{"compound": "D03 Mn3Ge", "method": "AM05", "remark": "doubtful: it includes the strain energy of another functional's geometry", "E_form [eV atom⁻¹]": -0.11}
{"compound": "orthorhombic IrCoAl4", "space_group": "Cmmm, No. 65", "system": "-1.5% strain applied along the [100] axis", "method": "DFT (PBEsol)", "electronic DOS in a window of about ±0.2 eV centered on the Fermi energy [states/eV per atom]": 0.430, "strain energy Es [meV per atom]": 3.730, "longitudinal stress in uniaxial tension (+) or compression (−) [GPa]": -5.091}
{"compound": "SnSiO4", "space_group": "C2", "method": "DFT (PBEsol)", "a-axis length [Å]": 5.243, "lattice constant b [Å]": 9.298, "lattice parameter c [Å]": 8.909, "mass per unit volume [g/cm^3]": 3.224, "nearest-neighbor distance averaged over all atoms [Å]": 1.705, "lattice parameter β (conventional cell) [deg]": 90.78}
{"compound": "orthorhombic Sn2Si3Ge5", "space_group": "Imm2, No. 44", "system": "(001) plane strained biaxially by -2%", "method": "DFT (PBEsol)", "calculated energy gap [eV]": 0.00}
{"compound": "rhombohedral GaAlO3", "space_group": "R3c, No. 161", "method": "DFT (PBEsol)", "direction-averaged hole mass mh (harmonic mean) [m0]": 1.478}
{"compound": "tetragonal ZnGeAl", "space_group": "P4mm, No. 99", "method": "DFT (PBEsol)", "E_form [eV atom⁻¹]": 0.18}
{"compound": "tetragonal CdHgS2", "space_group": "P-4m2, No. 115", "method": "PET-OMat-S (machine-learned potential)", "GH [GPa]": 17.17, "Young's modulus E in the Hill approximation [GPa]": 46.33, "elastic stiffness constant C11 [GPa]": 80.32, "elastic stiffness constant C12 [GPa]": 28.79, "elastic stiffness constant C13 [GPa]": 44.57, "elastic stiffness constant C33 [GPa]": 63.29}
{"compound": "AsSbSTe2", "system": "sheet, both in-plane lattice constants changed by -1.5%", "method": "LAK", "remark": "doubtful", "E_vac − E_CBM [eV]": 4.92}
{"compound": "27R-SiC", "system": "(0001) plane strained biaxially by -0.5%", "measured": "unstrained SiC (phase not stated): electron mass = 0.6 m_e", "method": "GFN1-xTB (tight binding)", "average electron effective mass [m0]": 0.57}
{"compound": "In3ScO6", "space_group": "R3", "system": "-1% biaxial strain in the (0001) plane", "method": "DFT (PBE)", "a-axis length [Å]": 5.468, "lattice parameter c [Å]": 14.86, "mass per unit volume [g/cm^3]": 6.285, "nearest-neighbor distance averaged over all atoms [Å]": 2.117, "shortest Sc–neighbor distance in the first coordination shell [Å]": 2.079, "maximum first-shell bond length around scandium [Å]": 2.210}
{"compound": "orthorhombic HfTi3Si4", "space_group": "Pmmm, No. 47", "method": "PET-OMat-S (machine-learned potential)", "E_form [eV atom⁻¹]": -0.50}
{"compound": "cubic KOs2S6", "space_group": "Fd-3m, No. 227", "method": "MACE-MPA-0 (machine-learned potential)", "V/N [Å^3/atom]": 23.3}
{"compound": "orthorhombic Fe3Co4Pt5", "space_group": "Pmmm, No. 47", "method": "MACE-MPA-0 (machine-learned potential)", "V/N [Å^3/atom]": 13.4}
{"compound": "B2 PtAl", "space_group": "Pm-3m", "method": "DFT (r2SCAN)", "V/N [Å^3/atom]": 14.4}
{"compound": "monoclinic MgHgAs2O7", "space_group": "C2, No. 5", "method": "DFT (PBEsol)", "V/N [Å^3/atom]": 12.8}
{"compound": "SrPd2As2", "space_group": "I4/mmm", "system": "+2% biaxial strain in the (001) plane", "method": "DFT (r2SCAN)", "remark": "doubtful: the k-mesh, or the interpolation on it, may be too coarse", "electronic DOS in a window of about ±0.2 eV centered on the Fermi energy [states/eV per atom]": 0.389}
{"compound": "trigonal AlB2P3", "space_group": "P3m1, No. 156", "system": "-0.5% strain applied along the [0001] axis", "method": "DFT (PBE)", "a-axis length [Å]": 3.417, "lattice parameter c [Å]": 8.602, "mass per unit volume [g/cm^3]": 2.702, "nearest-neighbor distance averaged over all atoms [Å]": 2.029, "shortest Al–neighbor distance in the first coordination shell [Å]": 2.239, "maximum first-shell bond length around aluminum [Å]": 2.375}
{"compound": "trigonal Sn5Ge7", "space_group": "P3, No. 143", "system": "[0001], [11-20] shear strain component = +3.6%", "method": "DFT (PBE)", "nearest-neighbor distance averaged over all atoms [Å]": 2.595, "shortest Sn–neighbor distance in the first coordination shell [Å]": 2.626, "maximum first-shell bond length around tin [Å]": 2.817}
{"compound": "monoclinic Pd2Ni2GeSi3", "space_group": "Pm, No. 6", "system": "(001) plane strained biaxially by +1%", "method": "DFT (LDA)", "electronic DOS in a window of about ±0.2 eV centered on the Fermi energy [states/eV per atom]": 0.317}
{"compound": "monoclinic TiSiO4", "space_group": "P2, No. 3", "system": "(010) plane strained biaxially by +3%", "method": "MACE-MPA-0 (machine-learned potential)", "strain energy Es [meV per atom]": 6.455, "average in-plane stress (tensile positive) [GPa]": 2.262}
{"compound": "trigonal MnMoH", "space_group": "P3m1, No. 156", "method": "PET-OMat-S (machine-learned potential)", "V/N [Å^3/atom]": 9.6}
{"compound": "trigonal Ag5CuSn6", "space_group": "P-3m1, No. 164", "method": "DFT (LDA)", "electronic DOS in a window of about ±0.4 eV centered on the Fermi energy [states/eV per atom]": 0.338}
{"compound": "rhombohedral SnSi4C5", "space_group": "R3m, No. 160", "system": "(0001) plane strained biaxially by -0.5%", "method": "DFT (PBE)", "a-axis length [Å]": 3.177, "lattice parameter c [Å]": 39.48, "mass per unit volume [g/cm^3]": 4.202, "nearest-neighbor distance averaged over all atoms [Å]": 1.910, "shortest Si–neighbor distance in the first coordination shell [Å]": 1.849, "maximum first-shell bond length around silicon [Å]": 1.938}
{"compound": "TiSiN2O", "space_group": "Cc", "method": "DFT (PBEsol)", "average nearest-neighbor distance at the 4-coordinate Ti site [Å]": 1.882}
{"compound": "MgZnAsF", "space_group": "P3m1", "method": "DFT (PBEsol)", "frequency of the lowest Γ-point optical mode (negative values denote imaginary frequencies) [cm-1]": -118.8}
{"compound": "trigonal VMoC", "space_group": "P3m1, No. 156", "system": "(11-20) plane strained biaxially by -1%", "method": "DFT (PBE)", "εzz (z normal to the (11-20) plane) [%]": 0.539}
{"compound": "hexagonal CaCu5", "space_group": "P6/mmm, No. 191", "system": "(0001) plane strained biaxially by +0.5%", "method": "DFT (LDA)", "calculated energy gap [eV]": 0.00}
{"compound": "orthorhombic Mg3HgF8", "space_group": "Pmmm, No. 47", "method": "DFT (PBEsol)", "E_form [eV atom⁻¹]": -2.95}
{"compound": "monoclinic WMo3Se8", "space_group": "Pm, No. 6", "method": "PBE+D3(BJ)", "E_form [eV atom⁻¹]": -0.54}
{"compound": "CdTeMoO6", "system": "sheet, in-plane uniaxial ε = +1.5%, ⊥ shortest lattice translation", "method": "DFT (PBEsol)", "E_vac − E_CBM [eV]": 4.84}
{"compound": "tetragonal HfPd2", "space_group": "I4/mmm, No. 139", "system": "(001) plane strained biaxially by +0.8%", "method": "DFT (PBE)", "V/N [Å^3/atom]": 17.3}
{"compound": "ZnTe", "space_group": "P63/mmc", "system": "on the lattice of MnTe", "measured": "unstrained ZnTe (cubic, F-43m): band gap = 2.25 eV (300 K)", "method": "hybrid DFT (HSE06)", "calculated energy gap [eV]": 0.00}